Simulation summary

Compound; System; Theory; Remark; Total electron-impact ionization cross section at 12 eV [Å²]; Total electron-impact ionization cross section at 15 eV [Å²]; Total electron-impact ionization cross section at 20 eV [Å²]; Total electron-impact ionization cross section at 30 eV [Å²]; Total electron-impact ionization cross section at 50 eV [Å²]; Total electron-impact ionization cross section at 70 eV [Å²]
gaseous SiF3(OEt); name: ethoxytrifluorosilane; binary-encounter-Bethe (BEB) theory on Hartree-Fock orbitals with an ωB97M-V threshold; not checked against measurements; 0.0208; 0.308; 1.64; 5.14; 8.90; 10.3
gaseous NHEt; name: ethylaminyl radical; binary-encounter-Bethe (BEB) theory on Hartree-Fock orbitals with an ωB97M-V threshold; "not checked against measurements; its ionization threshold is unsure"; 0.103; 0.603; 2.14; 4.62; 6.85; 7.42
gaseous OsF2; name: osmium difluoride; binary-encounter-Bethe (BEB) theory on Hartree-Fock orbitals with an ωB97M-V threshold; "not checked against measurements; Hartree-Fock's electronic state may differ from DFT's"; 0.103; 0.517; 1.65; 3.76; 5.73; 6.45
gaseous NiCl2(OMe2); name: dichloro(dimethyl ether)nickel; binary-encounter-Bethe (BEB) theory on Hartree-Fock orbitals with an ωB97M-V threshold; "not checked against measurements; Hartree-Fock's electronic state may differ from DFT's"; 0.192; 1.83; 5.00; 9.84; 14.2; 15.3
gaseous FeOBr2; name: dibromooxoiron; binary-encounter-Bethe (BEB) theory on Hartree-Fock orbitals with an ωB97M-V threshold; "not checked against measurements; its ionization threshold is unsure; Hartree-Fock's electronic state may differ from DFT's"; 0.220; 1.80; 4.53; 7.95; 10.7; 11.2
gaseous OiPr; name: isopropoxyl radical; binary-encounter-Bethe (BEB) theory on Hartree-Fock orbitals with an ωB97M-V threshold; not checked against measurements; 0.0959; 0.484; 2.23; 5.22; 8.02; 8.82
gaseous MoMeF5; name: pentafluoro(methyl)molybdenum; binary-encounter-Bethe (BEB) theory on Hartree-Fock orbitals with an ωB97M-V threshold; "not checked against measurements; Hartree-Fock's electronic state may differ from DFT's"; 0.00307; 0.194; 1.01; 4.23; 7.91; 9.53
gaseous MoF2Cl4; name: tetrachlorodifluoromolybdenum; binary-encounter-Bethe (BEB) theory on Hartree-Fock orbitals with an ωB97M-V threshold; "not checked against measurements; Hartree-Fock's electronic state may differ from DFT's"; 0.0620; 1.06; 4.41; 9.89; 14.9; 16.3
gaseous Si(OMe)4; name: tetramethoxysilane; binary-encounter-Bethe (BEB) theory on Hartree-Fock orbitals with an ωB97M-V threshold; not checked against measurements; 0.266; 1.47; 4.82; 11.1; 17.0; 18.9
gaseous GeCl3(NCO); name: trichloro(isocyanato)germane; binary-encounter-Bethe (BEB) theory on Hartree-Fock orbitals with an ωB97M-V threshold; not checked against measurements; 0.0309; 0.950; 4.11; 9.08; 13.5; 14.7
gaseous IF; name: iodine monofluoride; binary-encounter-Bethe (BEB) theory on Hartree-Fock orbitals with an ωB97M-V threshold; not checked against measurements; 0.499; 1.40; 2.62; 4.32; 5.58; 5.78
gaseous BMe2(SiCl3); name: dimethyl(trichlorosilyl)borane; binary-encounter-Bethe (BEB) theory on Hartree-Fock orbitals with an ωB97M-V threshold; not checked against measurements; 0.290; 1.78; 6.36; 12.8; 18.1; 19.1
gaseous ZrCl(OH)3; name: chlorotrihydroxozirconium; binary-encounter-Bethe (BEB) theory on Hartree-Fock orbitals with an ωB97M-V threshold; "not checked against measurements; Hartree-Fock's electronic state may differ from DFT's"; 0.217; 1.31; 3.91; 7.70; 11.0; 12.1
gaseous FeOBr; name: bromooxoiron; binary-encounter-Bethe (BEB) theory on Hartree-Fock orbitals with an ωB97M-V threshold; "not checked against measurements; its ionization threshold is unsure; Hartree-Fock's electronic state may differ from DFT's"; 0.240; 1.32; 3.14; 5.50; 7.46; 7.92
gaseous SiS; name: silicon monosulfide; binary-encounter-Bethe (BEB) theory on Hartree-Fock orbitals with an ωB97M-V threshold; not checked against measurements; 0.790; 2.25; 4.25; 6.39; 7.53; 7.38
gaseous TiCl2(OH)2; name: dichlorodihydroxotitanium; binary-encounter-Bethe (BEB) theory on Hartree-Fock orbitals with an ωB97M-V threshold; "not checked against measurements; Hartree-Fock's electronic state may differ from DFT's"; 0.0783; 1.02; 3.80; 7.79; 11.2; 12.2
gaseous AlCl2(NH2); name: amidodichloroaluminium; binary-encounter-Bethe (BEB) theory on Hartree-Fock orbitals with an ωB97M-V threshold; not checked against measurements; 0.160; 1.27; 3.98; 7.61; 10.5; 11.1
gaseous BFBr2; name: dibromofluoroborane; binary-encounter-Bethe (BEB) theory on Hartree-Fock orbitals with an ωB97M-V threshold; not checked against measurements; 0.149; 1.39; 3.63; 6.71; 9.18; 9.65
gaseous RhFCl; name: chlorofluororhodium; binary-encounter-Bethe (BEB) theory on Hartree-Fock orbitals with an ωB97M-V threshold; "not checked against measurements; Hartree-Fock's electronic state may differ from DFT's"; 0.256; 1.06; 2.80; 5.45; 7.79; 8.46
gaseous SiFBr; name: bromofluorosilylene; binary-encounter-Bethe (BEB) theory on Hartree-Fock orbitals with an ωB97M-V threshold; not checked against measurements; 0.329; 1.49; 3.28; 5.67; 7.43; 7.70
gaseous ReO3Br; name: bromotrioxorhenium; binary-encounter-Bethe (BEB) theory on Hartree-Fock orbitals with an ωB97M-V threshold; "not checked against measurements; Hartree-Fock's electronic state may differ from DFT's"; 0.0102; 0.670; 2.64; 6.05; 9.23; 10.2
gaseous LaCl3(OH2); name: aquatrichlorolanthanum; binary-encounter-Bethe (BEB) theory on Hartree-Fock orbitals with an ωB97M-V threshold; "not checked against measurements; Hartree-Fock's electronic state may differ from DFT's"; 0.284; 2.84; 6.80; 11.7; 15.8; 16.6
gaseous SiMe(OH)3; name: trihydroxy(methyl)silane; binary-encounter-Bethe (BEB) theory on Hartree-Fock orbitals with an ωB97M-V threshold; not checked against measurements; 0.0700; 0.474; 2.41; 5.82; 9.07; 10.1
gaseous SiH3(OMe); name: methoxysilane; binary-encounter-Bethe (BEB) theory on Hartree-Fock orbitals with an ωB97M-V threshold; not checked against measurements; 0.134; 0.794; 2.47; 5.28; 7.62; 8.17